First-principles data

Within r2SCAN+rVV10, the band of the Si-H stretch of SiH bonded to Ru and three Si (one mode per cell) at the reacting site after the step Si-H* + RuCp2 → Si-Ru(C5H5)* + CpH on hydrogen-terminated silicon (100)-(2×1) with one hydrogen atom at each end of every dimer (1.2 nm² cell) (remark: the product may have lower forms) is found to have a harmonic vibrational frequency of 2022 cm^-1, an anharmonic wavenumber ν̃_anh (Morse approximation) of 1935 cm^-1 and a vibrational wavenumber in the harmonic approximation with hydrogen exchanged for deuterium of 1453 cm^-1.
Within rev-vdW-DF2, the band of the twist of CH2 bonded to C and Si (mixed with the rock of CH3 bonded to C; the lower in wavenumber of 2 such; one mode per cell) at the reacting site after the step O-H* + Si(nPr)(OMe)3 → O-Si(nPr)(OMe)2* + MeOH on amorphous SiO2 with 4.1 OH per nm² (1.5 nm² cell) (remark: such values missed their lab check in r2SCAN+rVV10; one small patch, and a learned potential made the glass; the product may have lower forms) is found to have a harmonic vibrational frequency of 985 cm^-1.
The band of the antisymmetric Mo-C stretch of C bonded to Mo and O (mixed with the skeletal bend at Mo bonded to five C and O; skeletal bend at C bonded to Mo and O; the lower in wavenumber of 2 such; one mode per cell) at the reacting site after the step Mo(CO)6 → Mo(CO)5* + CO on OH-covered monoclinic HfO2(-111) (2.3 terminal OH nm⁻², 2.3 bridging OH nm⁻²) (1.3 nm² cell) was studied in r2SCAN+rVV10 (remark: such values missed their lab check in r2SCAN+rVV10; the product may have lower forms), where its harmonic vibrational frequency equals 360 cm^-1 and its vibrational wavenumber in the harmonic approximation with hydrogen exchanged for deuterium equals 359 cm^-1.
Within r²SCAN, the H_i–O_i pair in beta-trisilicon tetranitride (charge +1, C1 symmetry, local vibrational mode: the highest of 2, mainly a stretch of O-H) is found to have a harmonic frequency of 3476 cm^-1, a harmonic vibrational frequency of the deuterated defect (H → D) of 2531 cm^-1 and a harmonic vibrational frequency with ¹⁸O substituted for ¹⁶O at the defect O atom of 3465 cm^-1.
Within PBEsol, the band of the O-C stretch of CH3 bonded to O (mixed with the rock of CH3 bonded to O; the higher in wavenumber of 2 such; one mode per cell) at the reacting site after the step O-H* + Hf(OMe)4 → O-Hf(OMe)3* + MeOH on hydroxylated α-Al2O3(0001) surface with 15.3 bridging OH groups per nm² (1.4 nm² cell) (remark: such values missed their lab check in r2SCAN+rVV10; the product may have lower forms) is found to have a harmonic vibrational frequency of 1190 cm^-1.
Within r²SCAN, the N_S–Nb_Mo pair in 2H-molybdenum(IV) sulfide (space group P63/mmc, #194) (2H polytype, at the measured lattice, charge 0, Cs symmetry, local vibrational mode: the 3rd highest of 4) is found to have a harmonic frequency of 550 cm^-1 and a harmonic vibrational frequency with the defect's ¹⁴N replaced by ¹⁵N of 532 cm^-1.